Calculated properties

According to DFT (PBEsol), MnFe3Ni2 (C2/m) (remark: doubtful) has a lowest zone-center optical phonon frequency (negative if imaginary) of 135.9 cm⁻¹.

At the PET-OMat-S (machine-learned potential) level, InAl2AsSb2 (Imm2) (remark: without LO-TO splitting) shows a highest-frequency Γ mode without LO–TO splitting of 330 cm⁻¹.

According to hybrid DFT (HSE06), a (11-20) thin film of BaCdOS (about 8 Å thick (on the ordered crystal's own axes), with Pb for the outermost Ba) has an electron affinity of 2.63 eV.

According to PET-MAD-S 1.6 (machine-learned potential), a La atom occupying an Y lattice site (La(Y)) (3-fold site) in Y2PTe (R3m) (1 in 14) has a substitutional energy of 0.05 eV.

According to DFT (r2SCAN), Ag3Zn4Al4(100) surface (P-1) (14.1 Å film) has an E_vac − EF of 4.40 eV.

At the DFT (r2SCAN) level, a (110) thin film of ZrRhCuIn (about 9 Å thick) shows a calculated bandgap energy of 0.00 eV.

At the hybrid DFT (HSE06) level, a Zn atom occupying a Cr lattice site (Zn(Cr)) in KCrS2 (potassium chromium disulfide) (R3m) (1 in 7) shows a calculated widest gap in the density of states around EF of 2.383 eV, a calculated E_gap (HOMO-LUMO) of 0.000 eV, a M_tot per cell of 17 Bohr magnetons and a maximum local spin moment of 3.101 Bohr magnetons.

According to DFT (PBEsol), Cd5HgO6(010) surface (C2/m) (5.0 Å film) has a surface energy γ of 1.40 J/m2.

According to hybrid DFT (HSE06), a Sc atom occupying a Sr lattice site (Sc(Sr)) in Sr3Al3Ge2SbO14 (P321) (1 in 6) has a calculated widest gap in the density of states around EF of 2.934 eV, a calculated E_gap (HOMO-LUMO) of 1.385 eV, a M_tot per cell of 1 Bohr magnetons and a maximum local spin moment of 0.183 Bohr magnetons.

According to vdW-DF-C09, a Co atom occupying a Cu lattice site (Co(Cu)) in CuGa3As2Se2 (P-4m2) (1 in 4) has a calculated E_gap (HOMO-LUMO) of 0.000 eV.

At the r2SCAN+D3(BJ) level, a neutral Sb vacancy (V(Sb)) in TiSbTe (C2/m) (30-atom cell) shows a N(E) within ~0.4 eV of EF of 0.395 states/eV per atom.

At the hybrid DFT (HSE06) level, In2PSb (P1) shows a calculated widest gap in the density of states around EF of 0.438 eV and a calculated E_gap (HOMO-LUMO) of 0.438 eV.